We ran HSE06 on CuMgBeInTe₄ (Pc, no. 7) and found that its calculated band gap is 1.87 eV.
We ran HSE06 on Sm2MgHfO6 (P21/c) (remark: 4f levels left out) and found that its calculated band gap is 6.23 eV.